optB86b-vdW on r2SCAN geometries predicts that substitutional palladium on the aluminum site (Pd_Al) in IrAl [Pm-3m] (remark: not checked against measurements; may not be converged with the cell's size) has a dissolution energy of Pd with elemental bulk Pd and Al as reference states of 1.83 eV.
r2SCAN gives Ga on Hf's site near the interface of amorphous HfO2 on amorphous InGaZn4O7 (2.1 Å into the amorphous HfO2 from interface 2, at a site bonded to 8 O) (remark: one site in one model; a metastable level in HSE06; the glass itself may hold the carrier; the same calculation in HSE06 missed its lab check) a Fermi level above the amorphous InGaZn4O7 VBM at which charge states 0 and -1 have equal formation energy of 0.57 eV.